B3LYP-D4/C-PCM gives the transition state in the aqueous cleavage of the Si-N bond of Si(CH3)3-NHSiH3 (a cluster model of SiCN) by water (helped by H3PO4) (3 further explicit waters, etchant at 1 mol/L, direct path with no adduct; at this point: Si-O forms, Si-N breaks and H transfer) an interatomic distance r(Si-N) for the bond to the departing group of 2.733 Å, a magnitude of the imaginary wavenumber of 90 cm⁻¹, a d(Si–O) of the forming bond of 1.828 Å and an angle of the bond being formed to the leaving-group bond of 178 deg. r²SCAN molecular dynamics predicts that one impact of a neutral 25 eV Ar atom on bromine-terminated silicon (100) in the 2×1 reconstruction (one Br at each end of every dimer) (incident along the normal, aimed at a point 0.1 Å from the highest Si atom, on a line that passes 0.77 Å from Br 2.1 Å above the top and 0.10 Å from Si at the top, slab at 0 K, depths below the host's highest atom, negative above it) (remark: one trajectory, not a mean) has an increase in potential energy at t = 39.3 fs of 3.21 eV, an increase in potential energy at t = 50.3 fs of 5.43 eV, an increase in potential energy at t = 67 fs of 4.07 eV, an increase in potential energy at t = 81.9 fs of 4.71 eV, an increase in potential energy at t = 95.2 fs of 7.30 eV and an increase in potential energy at t = 108.8 fs of 9.59 eV. PBE0-D3(BJ)/SMD//B3LYP-D4 gives the aqueous cleavage of the Hf-N bond of Hf(NH2)3-NHHf(NH2)3 (a cluster model of a nitrogen-rich nitride of Hf) by HCl (3 further explicit waters, etchant at 1 mol/L, its parts already together, a path on which the metal first binds the new group) (remark: this method missed its lab check; the change with temperature is unreliable; rough, as its top isn't a saddle; the metal has fewer neighbors than in many solids, so may react far more easily than its film; the metal may hold too few waters; ωB97M-V's barriers on metals are below measured ones; forms with a further bridge, which can be much lower, were left out) a log10 of the reaction rate per bond in 1/s from the Eyring equation at 80 °C with the preassociated etchant complex at 1 M of 5.5. PBEsol ΔSCF on r²SCAN+rVV10 geometries gives an O atom (in C6H18HfN3O3; bonded to H and O; donating an H bond to O) of the adsorbed product of the step O-Hf(NMe2)3* + O3 → O-Hf(NMe2)2(NMeCH2-OOOH)* (earlier: Hf(NMe2)4 binds at O-H and loses NMe2 as HNMe2) on hydroxylated monoclinic HfO2(-111), with 2.3 terminal OH and 2.3 bridging OH per nm² (coverage 0.76 per nm²) (remark: its lab check passed, but had no case like this; the product may have lower forms; less sure, as electrons probably drifted into a level that the hole pulls down) a BE(O 1s) relative to E_vac of the surface prior to adsorption (single-line experimental calibration) of 538.52 eV and an oxygen 1s core-electron binding energy shift (ΔCEBE) from the same level in the substrate of 3.17 eV. rev-vdW-DF2//r²SCAN+rVV10 gives the etch step (*O)3Ge(OH) + HCl(g) → (*O)3GeCl + H2O(g) (HCl replacing OH; Ge in place of the reacting Si atom) on α-cristobalite SiO₂(101) surface with 4.9 single silanols/nm² (1.63 nm² cell) (remark: not checked against measurements) an E_ads of the reactant (negative if bound) of -0.36 eV, a net energy change from isolated reactants to isolated products of -0.11 eV, a ΔEr for the most favorable site identified (isolated reactants → isolated products) of -0.21 eV, a ΔE (separated reactants → adsorbed products) of -0.44 eV and a desorption energy of the gas-phase product of 0.33 eV. ωB97M-V//ωB97X-D3(BJ) gives the gas-phase dissociative ionization e⁻ + TiCl → Ti + Cl⁺ + 2 e⁻ (remark: not checked against measurements; a ground state's spin is unsure) a reaction threshold energy from thermochemistry at 0 K of 17.32 eV. r2SCAN gives an O atom (bonded to 3 In; 3.11 Å from the defect) at interstitial H (charge -1; as H on metal; nearest metals In at 1.8 Å, Zn at 1.8 Å, In at 3.0 Å, Zn at 3.1 Å and Zn at 3.2 Å) in a-InGaZnO (In:Ga:Zn = 2:1:2) (remark: such values missed their lab check; a learned potential made the glass; usually not the lowest form at this charge) a nuclear quadrupole coupling constant C_Q of ¹⁷O of 3.77 MHz and an asymmetry parameter η of the electric field gradient tensor of 0.26. B2GP-PLYP-D3(BJ)//ωB97X-D3(BJ) gives the process e⁻ + Co(SiCl₃)(CO) → Co(CO)⁻ + SiCl₃ (DEA, gas phase) (remark: not checked against measurements) a reaction threshold energy from thermochemistry at 0 K of 2.42 eV. PBEsol gives Ti at the Ni position (TiNi) in Ni2 Si1 (space group Pnma) (the 4c Ni site whose nearest neighbor is Si at 2.29 Å) (remark: not checked against measurements) a formation energy relative to the most stable Ti site in the extreme Ni-rich limit, where a native defect has zero formation energy of 1.87 eV, a formation energy relative to the most stable Ti site in the extreme Si-rich limit, where a native defect has zero formation energy of 0.47 eV and a formation energy above that of the most favorable Ti site, for chemical potentials at the middle of their allowed range of 0.47 eV. scalar-relativistic CCSD(T) predicts that a single gas-phase pair of neutral Ti and Xe atoms (lowest electronic state found, relative to the separate atoms) (remark: not checked against measurements) has a potential energy of interaction with the atoms 0.9 Å apart of 278.6 eV, a potential energy of interaction with the atoms 1 Å apart of 189.6 eV, a potential energy of interaction with the atoms 1.1 Å apart of 128.1 eV, a potential energy of interaction with the atoms 1.2 Å apart of 87.15 eV, a potential energy of interaction with the atoms 1.3 Å apart of 61.22 eV and a potential energy of interaction with the atoms 1.4 Å apart of 43.25 eV. RPBE gives the Σ81 (778)[1-10] symmetric tilt grain boundary in bcc W (remark: the same calculation in r2SCAN missed its lab check) a specific grain boundary energy of 2.382 J m-2. PBEsol predicts that the band of the bend of OH bonded to three Al (the higher in wavenumber of 2 such; 7 modes per cell) on hydroxylated α-Al2O3(0001), with 5.1 terminal OH and 5.1 bridging OH per nm² (1.4 nm² cell) (remark: not checked against measurements; rough, from few k-points) has an in-plane infrared intensity Ix + Iy per cell of 1800 km/mol. scalar-relativistic Hartree-Fock gives an isolated pair of neutral Ar and Se atoms (lowest electronic state found, relative to the separate atoms) (remark: not checked against measurements) a potential energy of interaction with the atoms 1.8 Å apart of 5.778 eV, a potential energy of interaction with the atoms 2 Å apart of 3.554 eV, a potential energy of interaction with the atoms 2.2 Å apart of 2.633 eV, a potential energy of interaction with the atoms 2.4 Å apart of 1.587 eV, a potential energy of interaction with the atoms 2.6 Å apart of 0.885 eV and a potential energy of interaction with the atoms 2.8 Å apart of 0.488 eV. CCSD(T)//ωB97X-D3(BJ) gives the gas-phase dissociative electron attachment e⁻ + SiMe(NC4H8) → Si(NC4H8) + CH3⁻ (ligand: pyrrolidino) (remark: not checked against measurements) a reaction threshold energy from thermochemistry at 0 K of 3.02 eV. binary-encounter-Bethe (BEB) theory on Hartree-Fock orbitals with an ωB97M-V threshold predicts that gaseous RuCpMe(CO)2 (name: dicarbonyl(cyclopentadienyl)(methyl)ruthenium) (remark: not checked against measurements; Hartree-Fock's electronic state may differ from DFT's) has an ionization rate constant Kiz for Maxwellian electrons at Te = 2 eV of 7e-16 m³/s, an ionization rate constant Kiz for Maxwellian electrons at Te = 3 eV of 4.9e-15 m³/s, an ionization rate constant Kiz for Maxwellian electrons at Te = 5 eV of 2.9e-14 m³/s and an ionization rate constant Kiz for Maxwellian electrons at Te = 10 eV of 1.5e-13 m³/s. HSE06 on r²SCAN geometries predicts that an O atom (bonded to 1 In and 4 Zn; to 1 In and 3 Zn without the defect; 3.77 Å from the defect) at an O vacancy holding one H (charge +1; as H on metal; the missing O was bonded to 2 In and 2 Zn; nearest metals In at 2.1 Å, Zn at 2.2 Å, In at 2.5 Å, Zn at 2.7 Å and Zn at 2.7 Å) in amorphous InZnO_x (In/Zn = 1/3) (remark: such values missed their lab check; a learned potential made the glass) has a nuclear quadrupole coupling constant C_Q of ¹⁷O of 3.75 MHz. r²SCAN + Boltzmann transport with a constant mean free path gives Al12 Mo1 (space group Im3̄) (r2SCAN structure) (remark: this method missed its lab check) an ordinary Hall coefficient for ωcτ ≪ 1 at 295 K (RH < 0 for electrons) of -5.18 ×10⁻¹⁰ m³/C. HSE06 predicts that B on Si's site next to C on N's site in beta-Si3N4 (space group P63/m) (in its lowest form at each charge) (remark: not checked against measurements) has a change in defect formation energy at -1.5% volumetric strain under hydrostatic deformation, charge state 0 of -146 meV, a change in defect formation energy at +1.5% volumetric strain under hydrostatic deformation, charge state 0 of 134 meV, a change in defect formation energy at -2% biaxial strain in the (001) plane for charge state 0 of 40 meV, a change in defect formation energy at +2% biaxial strain in the (001) plane for charge state 0 of -162 meV, a change in defect formation energy at -1% strain under uniaxial stress along [100] for charge state 0, most favorable orientation of 6 meV and a change in defect formation energy at +1% strain under uniaxial stress along [100] for charge state 0, most favorable orientation of -25 meV. PBE0-D3(BJ)//ωB97X-D3(BJ) predicts that the gas-phase electron-impact dissociative ionization SiHFCl₂ + e⁻ → H⁺ + SiFCl₂ + 2e⁻ (remark: not checked against measurements) has a reaction threshold energy from thermochemistry at 0 K of 17.43 eV. vdW-DF2 gives H* on clean Nb(110) (coverage 0.81 per nm²) (remark: the same calculation in r2SCAN+rVV10 missed its lab check) an adsorption energy (negative if bound) of -3.20 eV and an E_ads (vs. ½ H₂) of -0.75 eV. r²SCAN+rVV10 predicts that planar layered-hexagonal GaN, constrained flat (clamped to the wurtzite phase's (0001) plane at 0% biaxial strain) (remark: not checked against measurements) has a lattice constant a of 3.177 Å and a unit-cell dimension along the c axis of 5.052 Å. r2SCAN gives a Mg–N defect pair (MgAl–NO) in rhombohedral LaAlO₃ (charge +3, C1 symmetry, local vibrational mode: the 2nd highest of 2 found about its light atoms, mainly a stretch of O-N) (remark: its lab check passed, but had no case like this; the defect has a further local mode, which wasn't calculated) a change in harmonic vibrational frequency on ¹⁵N labelling of the ¹⁴N atom of the defect of -18.4 cm⁻¹ and a harmonic wavenumber shift Δν for ¹⁸O-for-¹⁶O substitution at one oxygen atom 1.37 Å from the defect's nitrogen of -16.7 cm⁻¹. r2SCAN predicts that an O atom (bonded to 3 In and 1 Ga; to 2 In and 1 Ga without the defect; 3.31 Å from the defect) at an O vacancy holding one H (charge +1; as H on metal; the missing O was bonded to 1 In and 2 Ga; nearest metals Ga at 1.5 Å, Ga at 2.0 Å, In at 2.5 Å, In at 3.2 Å and Ga at 3.6 Å) in melt-quenched amorphous InGaZnO₄ (quench rate 3 K/ps) (remark: not checked against measurements; a learned potential made the glass; includes a lasting rearrangement of the glass; without the cell's charged background, about 0.2 eV higher per unit of positive charge; with the core hole its sign may differ) has a ΔEB(O 1s, initial state) with respect to the pristine-film O average of 0.31 eV and an initial-state chemical shift of the O 1s XPS binding energy from the same atom's defect-free value of 0.72 eV. PBEsol gives La-doped rutile TiO₂ with 2 La replacing Ti and 1 O vacancy per 8 formula units (lowest arrangement found, (001) film at +2% biaxial strain, space group P1, the ideal rutile cell's axes a ≤ b) (remark: the same calculation in PBEsol on the r2SCAN+rVV10 structure missed its lab check; the rutile cell is partly reconstructed) an electronic contribution to the permittivity along a of 4.91, an ion-clamped dielectric constant along b of 5.02 and an ε^∞_cc of 5.49. r²SCAN+rVV10 predicts that a free-standing (100) film of 6 cation layers cut from rutile (P42/mnm) TiO2 (2×2 cell, with 1 × (O replaced by 2 F) on each face per 54 Å² cell) (remark: not checked against measurements; the k-mesh can miss a band edge) has an electron affinity from the bulk band edge for the surface with the higher vacuum level of 5.68 eV and an Eea relative to the bulk conduction-band edge (face with the lower vacuum energy) of 5.64 eV. HISS gives near-interface Al_In plus H in an a-Al₂O₃/a-In₃GaZn₂O₈ stack (6.6 Å into the amorphous In3GaZn2O8 from interface 1) (remark: one site in one model; not checked against measurements) a binding energy of H relative to a free H atom (positive if bound), Fermi level at midgap of amorphous In₃GaZn₂O₈ of 4.51 eV and an energy gain on capture of a free H atom (positive if bound), Fermi level at the a-In₃GaZn₂O₈ conduction band minimum of 2.92 eV. binary-encounter-Bethe (BEB) theory on Hartree-Fock orbitals with an ωB97M-V threshold predicts that gaseous Ru(CO)5 (name: pentacarbonylruthenium) (remark: not checked against measurements; Hartree-Fock's electronic state may differ from DFT's) has an ionization rate constant Kiz for Maxwellian electrons at Te = 2 eV of 5.3e-16 m³/s, an ionization rate constant Kiz for Maxwellian electrons at Te = 3 eV of 3.3e-15 m³/s, an ionization rate constant Kiz for Maxwellian electrons at Te = 5 eV of 1.9e-14 m³/s and an ionization rate constant Kiz for Maxwellian electrons at Te = 10 eV of 9.8e-14 m³/s. PBE0-D3(BJ) predicts that the gas-phase reaction Hf(NHiPr)(NMe2)3 → Hf(NH2)(NMe2)3 + propene (remark: not checked against measurements) has a one-step activation enthalpy at 298 K of 277.4 kJ mol⁻¹ and a ΔS‡ (298 K, 1 bar), one step of -2 J/(mol K). HSE06 on r²SCAN+rVV10 geometries predicts that a polar o-phase (Pca21) ZrO₂ (001) film with 6 layers of metal ions and vacuum on both sides (polar axis c, with 1 × (O replaced by 2 Cl) on each face per 27 Å² cell, faces named by its polarization as cut) (remark: not checked against measurements; the film left that phase as it relaxed, and what it became depends on the search; the k-mesh can miss a band edge) has an ionization energy at the positive polar face of 8.44 eV, an ionization potential of the negatively polarized surface of 8.44 eV, a P+ surface electron affinity of 4.20 eV, an Eea (negatively polarised face) of 4.21 eV and a computed energy gap (counting any surface states) of 4.23 eV. transition-state theory on r²SCAN+rVV10 predicts that HfI4 adsorbed on a full inhibitor layer of butanethiol (bound by BuSH → C4H9S* + ½ H2; 5.7 per nm²) on clean Ru(0001) (1.57 nm² cell, gas at 10 Pa) (remark: not checked against measurements; with estimated vibrations) has a log10 of the equilibrium fractional coverage by the intact molecule at 250 °C, ignoring reactions of -10.5. PBEsol on rescaled r²SCAN geometries gives a free-standing (001) slab, 1.77 nm thick, of As1 Nb1 (space group I4₁md) (12 atomic layers, unlike faces with the top one Nb-terminated, with 8.3 H atoms/nm² adsorbed in an ordered layer on the top face) (remark: functionals differ widely on its moments) a DOS at EF per conductor atom of 0.417 states/(eV atom). rev-vdW-DF2 predicts that the sublimation of 1/4 mol of solid W₄Cl₁₆S₄ to give 1 mol of gaseous WCl₄S (molecular crystal, space group P21/c, 2 formula units per primitive cell) (remark: this method missed its lab check on differences between like compounds; probably too high, as the crystal has no thermal expansion or disorder) has a Δ_subS at 298 K and 1 bar of 187 J/(mol K).